We ran GGA-PBEsol on P diffusion along the coincidence interface of Ru(0001) with N-terminated TiN(111) (matched at 16:13 surface cells, rotated by 13.9°, TiN strained by 0.3% and 0.3%) (remark: the same calculation in r2SCAN missed its lab check; an idealized interface) and found that its migration energy of the P–vacancy pair on Ru sites along [2-1-10] is 1.44 eV, its migration energy of the P–vacancy pair on Ru sites along [01-10] is 1.44 eV, its E_m^[2-1-10] (P interstitial/interstitialcy) is 2.04 eV and its E_m^[01-10] (P interstitial/interstitialcy) is 2.04 eV.